Computed values

* Ti2CN in R-3m: DFT-r2SCAN γ (most stable face and termination) 1.57 J/m2, work function of the most stable termination of the lowest-energy surface 3.41 eV